DFT-PBEsol gives Sn5C4O (Immm, #71) ((001) plane strained biaxially by +1.5%) a density of states within about 0.2 eV of the Fermi energy of 0.156 states/eV per atom, an E_strain of 6.114 meV/atom and a ⟨σ_∥⟩ (tension positive) of 4.596 GPa.
r²SCAN+SOC gives yttrium monocarbide (F-43m, #216) a density of states within about 0.2 eV of the Fermi energy of 1.037 states/eV per atom, an average Fermi velocity of 3.525 10⁵ m/s and a relative total energy (Cmcm phase taken as zero) of 430.5 meV/atom.
When unstrained Co2MnGa (L21, Fm-3m) is measured, the ordered moment is 3 μB (for Mn). DFT-PBEsol predicts that Heusler Co2MnGa (Fm-3m, #225) (biaxially strained by +3.6% in the (001) plane, cell otherwise fixed) has a density of states within about 0.2 eV of the Fermi energy of 0.706 states/eV per atom, an average Fermi velocity of 1.815 10⁵ m/s, an electron spin polarization in an energy window around E_F of 53.08 %, a largest on-site spin moment of 2.768 μ_B, an E_strain of 37.85 meV/atom and a ⟨σ_∥⟩ (tension positive) of 13.81 GPa.
DFT (r2SCAN) gives CoNi5Ge3 (Amm2) a density of states within about 0.2 eV of the Fermi energy of 0.413 states/eV per atom, an electron spin polarization in an energy window around E_F of -14.60 % and a largest on-site spin moment of 1.327 μ_B.
DFT-PBEsol gives Ti2IrAl3 (Cmmm) a density of states within about 0.2 eV of the Fermi energy of 0.660 states/eV per atom.
hybrid DFT (HSE06) gives YNiAlGa intermetallic (Cmc2_1, #36) a density of states within about 0.2 eV of the Fermi energy of 0.327 states/eV per atom, a Voigt–Reuss–Hill shear modulus of 59.31 GPa, an isotropic Young's modulus in the Voigt–Reuss–Hill (VRH) scheme of 147.8 GPa, a VRH Poisson's ratio of 0.246, a longitudinal wave speed c_L in a polycrystal of 5.503 km/s and a transverse elastic wave velocity in the polycrystal of 3.193 km/s.
DFT-PBEsol gives Nb8Pt intermetallic (Fmmm, #69) a density of states within about 0.2 eV of the Fermi energy of 0.784 states/eV per atom, a Voigt–Reuss–Hill shear modulus of 71.99 GPa, an isotropic Young's modulus in the Voigt–Reuss–Hill (VRH) scheme of 192.9 GPa, a VRH Poisson's ratio of 0.340, a longitudinal wave speed c_L in a polycrystal of 5.422 km/s and a transverse elastic wave velocity in the polycrystal of 2.670 km/s.
AM05 predicts that TiMnCo4 intermetallic (F-43m, #216) ((001) plane strained biaxially by +1.5%) has a density of states within about 0.2 eV of the Fermi energy of 1.183 states/eV per atom, an electron spin polarization in an energy window around E_F of -42.48 % and a largest on-site spin moment of 3.219 μ_B.